Computed values

baddeleyite-type hafnia, Si-Cu pair (Si_Hf–Cu_i), charge +2, spin 1/2, about C1 symmetry, nucleus: Si with 5 O at 1.65 to 1.84 Å and 1 Cu at 2.52 Å, part of the defect, 2.52 Å from the atom with the most spin
functional: HSE06
remark: the isotropic part lacks core polarization
smallest-magnitude principal value of the ²⁹Si hyperfine tensor: 5.34 MHz
middle principal silicon-29 HFC value by magnitude: 7.02 MHz
²⁹Si HF tensor principal value Aii (largest in magnitude): 7.12 MHz

(100) LiF surface, ligand transfer F* + Si(CH3)3(OCH3) → OCH3* + SiF(CH3)3, which hands OCH3 to a top Li atom (originally bonded to 5 F), 1.18 nm² surface cell
functional: r2SCAN+rVV10
remark: not checked against measurements; a surface atom is also pulled from its site
ΔE from separated reactants to adsorbed products, prior to desorption: 1.51 eV

aqueous cleavage of the Si-N bond of SiCl(OH)2-NHSiH3 (a cluster model of nitride with leftover Cl) by H2F3⁻, plus 3 explicit H2O, etchant conc. 1 M, proceeding associatively
functional: PBE0-D3(BJ)/SMD//B3LYP-D4
remark: this method missed its lab check; ωB97M-V's Si-N barriers are far below those from measured etch rates
effective activation Gibbs energy at 25 °C (maximum rise above the lowest preceding minimum, reactants included): 37.8 kJ/mol
log10 of the per-bond transition state theory rate in s⁻¹ at 25 °C in 1 M etchant: 6.2

SiO2 on polar 4H-SiC surfaces, O atom (bonded to 3 Si at 1.89 to 1.92 Å; 0.3 Å from the defect's centre; 0.9 Å into the 4H-SiC from the interface at the Si face (0001) of 4H-SiC) at a C vacancy (charge +2; 1.3 Å into the 4H-SiC from the interface at the Si face (0001) of 4H-SiC) in a stack
functional: r2SCAN ΔSCF on HSE06 geometries
remark: atoms' shifts narrowly missed their lab check; one small model of the interface; atoms move off their sites; includes this model's interface dipole
O 1s binding energy shift relative to the average inside the defect-free amorphous SiO2: 1.60 eV

zinc blende Al0.75Sc0.25N with P on 4.17% of the anion sites, fully relaxed Al36Sc12P2N46 supercell, one special quasi-random structure
functional: LDA
remark: the same calculation in HSE06 missed its lab check
calculated band gap (counting any defect levels): 2.15 eV

product complex of the gas-phase ligand exchange Al(C2H5)2(CH3) + Al(CH3)3 → Al(C2H5)(CH3)2 + Al(C2H5)(CH3)2, spin singlet
functional: PBE0-D3(BJ)//ωB97X-D3(BJ)
remark: not checked against measurements
enthalpy relative to the separated reactants at 298 K: -97.6 kJ/mol

β-Si3N4(0001) (NH2: 6.0/nm², NH: 6.0/nm²), reaction N-SiH2(NHtBu)* + H → N-SiH(NHtBu)* + H2 (hydrogen abstraction by a radical; following N-H* + SiH2(NHtBu)2 → N-SiH2(NHtBu)* + tBuNH2; the grafted Si is bonded to one NH of the surface), 1.50 nm² supercell
functional: transition-state theory on HSE06-D3(BJ)//r2SCAN+rVV10
remark: not checked against measurements
lg(r/s⁻¹) per vacant site for reaction from the gas phase at 100 °C and 1 Torr: 5.6
lg(r/s⁻¹) per vacant site for reaction from the gas phase at 200 °C and 1 Torr: 5.6
lg(r/s⁻¹) per vacant site for reaction from the gas phase at 300 °C and 1 Torr: 5.6
lg(r/s⁻¹) per vacant site for reaction from the gas phase at 400 °C and 1 Torr: 5.6

solid Dy(C5Me5)2(allyl), molecular crystal, space group I-4, Z = 4 in the primitive cell
functional: PBE0-D4//rev-vdW-DF2
remark: the same calculation in rev-vdW-DF2 missed its lab check on differences between like compounds
energy of sublimation in the static-lattice approximation: 106.4 kJ/mol
enthalpy of sublimation at 298 K, estimated as the static sublimation energy minus 2RT: 101.4 kJ/mol
D4 term of the sublimation energy excluding zero-point and thermal effects: 121.6 kJ/mol